Computed values

## SrV3In5 (space group P6/mmm)
r2SCAN results
magnetic moment: 0.2 μB/atom